In4 Ir1 Pt3 Sr2 in P-4m2, No. 115 (on the lattice of Sr2IrPt3Al4) was studied in PET-OMAD-S (machine-learned potential), where its bulk modulus equals 183 GPa.